| Compound | Symmetry | Case | Functional | Remark | Result | experimental value |
|---|---|---|---|---|---|---|
| As | Cmce | sheet, 3 layers | r2SCAN+D4 | - | ionization potential (IP) 4.5 eV | - |
| α-Cr | - | (111) surface, thickness t = 5.7 Å | PET-OMat-S (machine-learned potential) | - | surface energy γ 3.6 J/m2 | Cr (bcc, Im-3m): mean surface energy = 2.2 J/m² |
| Ge9Si | R3m | neutral Cu interstitial, 40-atom cell, Si-rich | GGA-PBEsol | - | defect formation energy 1.4 eV | - |
| half-Heusler SnNiTi | - | (110) surface, thickness t = 4.1 Å | GGA-PBE | - | ionization potential (IP) 4.1 eV | - |
| MoCrCN | P3m1 | (11-20) surface, thickness t = 7.0 Å | GGA-PBE | doubtful | electron work function 4.2 eV | - |
| MoPt2-type Pt₂V | - | (001) surface, thickness t = 4.2 Å | rev-vdW-DF2 | - | electronic density of states near the Fermi level (within about 0.2 eV) 1.870 states/eV per atom | - |
| ordered InAs₀.₅Sb₀.₅ | P3m1 | (11-20) surface, thickness t = 8.9 Å | GGA-PBEsol | - | ionization potential (IP) 4.9 eV | - |
| oP10-FeB₄ | - | (001) surface, thickness t = 4.5 Å | SevenNet-l3i5 (machine-learned potential) | - | surface energy γ 3.3 J/m2 | - |
| InScLa₂O₆ | P2₁/c | (010) surface, thickness t = 8.8 Å | MACE-MPA-0 (machine-learned potential) | - | surface energy γ 1.0 J/m2 | - |
| ordered MoS₁.₅Se₀.₅ | Pm | sheet, number of layers: 2 | r²SCAN | doubtful | electron affinity 4.1 eV | - |
| TiSSe | P3m1 | - | LDA | - | average volume per atom 19 Å^3/atom | - |
| ordered PbS₀.₆Se₀.₄ | C2/m | - | r²SCAN | - | a-axis lattice constant 7.416 Å; lattice parameter b 4.282 Å; c-axis lattice parameter 17.66 Å | - |
| SnZnI₅Br | - | sheet | HSE06@PBE | doubtful | ionization potential (IP) 6.7 eV | - |
| MoNbN₂ | Pmm2 | Ta-on-Nb substitution (TaNb), 1 of 8 replaced | PW91 | - | electronic density of states near the Fermi level (within about 0.4 eV) 0.395 states/eV per atom | - |
| yellow TlI | - | sheet, 1 ML | HSE06@PBE | - | ionization potential (IP) 5.7 eV | TlI (Cmcm): ionisation energy = 5.6 eV (p-type) |
| Al₂Ga₂As₃P | Pm | Si-on-Ga substitution (SiGa) (next to 2 As and 2 P), 1 of 8 replaced | GGA-PBEsol | - | computed widest DOS gap near the Fermi level E_F 0.784 eV; computed energy gap between occupied and unoccupied states 0.000 eV | - |
| ReCrO₄ | P-43m | - | PET-OMat-S (machine-learned potential) | - | Voigt–Reuss–Hill shear modulus 18.97 GPa; E_Hill 47.12 GPa; elastic constant C11 43.56 GPa; elastic constant C12 23.90 GPa; elastic constant C44 29.40 GPa; ν (Hill average) 0.242 | - |
| marcasite-type FeP₂ | - | (010) surface, thickness t = 11.3 Å | r²SCAN | doubtful | computed band gap 0.3 eV | bulk FeP2 (Pnnm): band gap = 0.37 eV |
| AgLi₂ | R3m | - | GGA-PBE | - | average volume per atom 18 Å^3/atom | - |
| claudetite (As₂O₃) | - | - | PBE+D3(BJ) | - | ΔE_f -1.2 eV/atom | formation enthalpy = -313 kcal/mol for As4O6 (monoclinic, 298 K) |
| ordered In₀.₅Ga₀.₅Sb | - | (11-20) film, around 9 Å in thickness | HSE06@PBE | - | electron affinity 3.6 eV | - |
| Na₂Ag₂OTe | Cmm2 | - | GGA-PBE | - | a-axis lattice constant 8.159 Å; lattice parameter b 8.353 Å; c-axis lattice parameter 5.094 Å; density ρ 3.877 g cm⁻³; mean nearest-neighbour distance 2.208 Å; separation of the closest pair of atoms 2.068 Å | - |
| vacancy-ordered double perovskite SnCs₂Br₆ | - | (111) surface, thickness t = 18.7 Å | PET-OMat-S (machine-learned potential) | - | surface energy γ 0.0 J/m2 | - |
| α-Co₂Si | - | (010) surface, thickness t = 7.4 Å | GGA-PBE | - | electron work function 4.8 eV | - |
| ordered Ge₀.₅Si₀.₅O₂ | I4₁md | (110) surface, thickness t = 6.5 Å | LDA | - | ionization potential (IP) 8.8 eV | - |
| CrB-type CaSi | Cmcm | (001) surface, 7.7 Å film | PET-OMat-S (machine-learned potential) | - | surface energy γ 0.8 J/m2 | - |
| Zr₂HfN₃ | Immm | (001) surface, thickness t = 9.6 Å | GGA-PBEsol | - | surface energy γ 2.8 J/m2 | - |
| Si4Ge3C | P-43m | - | PET-OMAD-S (machine-learned potential) | - | average volume per atom 18 Å^3/atom | - |
| WTiGe₂Si₂ | F222 | - | GGA-PBEsol | - | average volume per atom 14 Å^3/atom | - |
| CoAs₂ | P-1 | neutral As monovacancy (VAs) (site 2 of 2), 36-site supercell, μ_Co at the Co-rich limit | SevenNet-l3i5 (machine-learned potential) | - | defect formation energy 1.7 eV | - |
| L10 CuNi | - | Zn-on-Cu substitution (ZnCu), 1 of 16 replaced | GGA-PBEsol | - | ΔE_sub -0.6 eV | - |
| CrB | - | (001) film, ≈7 Å thick, Cr → W substitution at the outermost Cr sites | GGA-PBE | doubtful | mean nearest-neighbour distance 1.976 Å; thickness between the outermost atoms 5.987 Å; distance from a substituted site to the nearest host atom in the film 2.197 Å | - |